Computed values

amorphous Ge50Si20S30 by r2SCAN with HSE06's shift (remark: a learned potential made the glass) → refractive index (1550 nm) 3.703
amorphous Ge26Se52Te22 by r2SCAN with HSE06's shift (remark: a learned potential made the glass) → refractive index (1550 nm) 2.714
amorphous Ge32In16Se52 by r2SCAN with HSE06's shift (remark: a learned potential made the glass) → refractive index (1550 nm) 3.378
amorphous Ge–Sb–Se (25 at.% Ge, 15 at.% Sb and 60 at.% Se) by r2SCAN with HSE06's shift (remark: a learned potential made the glass) → refractive index (1550 nm) 2.899
amorphous Si–Sb–Te (7 at.% Si, 32 at.% Sb and 61 at.% Te) by r2SCAN with HSE06's shift (remark: a learned potential made the glass) → refractive index (1550 nm) 4.475
amorphous Sb60S40 by r2SCAN with HSE06's shift (remark: a learned potential made the glass) → refractive index (1550 nm) 4.205
amorphous Ge–Te–S (23 at.% Ge, 27 at.% Te and 50 at.% S) by r2SCAN with HSE06's shift (remark: a learned potential made the glass) → refractive index (1550 nm) 2.611
amorphous Ge–Te–Se (5 at.% Ge, 30 at.% Te and 65 at.% Se) by r2SCAN with HSE06's shift (remark: a learned potential made the glass) → refractive index (1550 nm) 3.531
amorphous Ga–Si–As–Se (9 at.% Ga, 36 at.% Si, 6 at.% As and 49 at.% Se) by r2SCAN with HSE06's shift (remark: a learned potential made the glass) → refractive index (1550 nm) 2.568
amorphous As–Sb–Te–Se (25 at.% As, 36 at.% Sb, 14 at.% Te and 25 at.% Se) by r2SCAN with HSE06's shift (remark: a learned potential made the glass) → refractive index (1550 nm) 4.457
amorphous Ge–Si–Te–Se (5 at.% Ge, 6 at.% Si, 49 at.% Te and 40 at.% Se) by r2SCAN with HSE06's shift (remark: a learned potential made the glass) → refractive index (1550 nm) 3.842
amorphous Ge30Se50Te20 by r2SCAN with HSE06's shift (remark: a learned potential made the glass) → refractive index (1550 nm) 2.811